Simulation summary

compound	space group	functional	root-mean-square displacement of Ca along one axis at 298 K [Å]	root-mean-square displacement of La along one axis at 298 K [Å]	root-mean-square displacement of Al along one axis at 298 K [Å]	root-mean-square displacement of O along one axis at 298 K [Å]
CaLaAl₃O₇	Cmm2, #35	DFT-r2SCAN	0.100	0.076	0.070	0.097